DFT results

Formula, Symmetry, Case, Theory, Remark, Result
Pb₅SnZnSe₇ (lead tin zinc selenide), "R3m, no. 160", uniaxial strain ε = +2% along [0001], GFN1-xTB (tight binding), "doubtful: the cells may differ in a second way, such as a distortion that only some of them made, so their differences needn't come from the stated change", strain-induced change in total energy 9.192 meV atom⁻¹; tension-positive uniaxial stress 1.404 GPa
ZnSnGePAs, "P1, no. 1", "under biaxial strain of +2% in the (001) plane, other dimensions fixed", r2SCAN, -, strain-induced change in total energy 8.000 meV atom⁻¹; average in-plane stress (tensile positive) 2.787 GPa
Zr₅Te₄ (zirconium telluride), "I4/m, no. 87", ε_biax = -3% in the (001) plane, CHGNet 0.3.0 (machine-learned potential), -, strain-induced change in total energy 9.394 meV atom⁻¹; average in-plane stress (tensile positive) -1.877 GPa
Ga₆PAs₅, "Cm, no. 8", ε_biax = -2% in the (010) plane, r2SCAN, -, strain-induced change in total energy 9.893 meV atom⁻¹; average in-plane stress (tensile positive) -3.532 GPa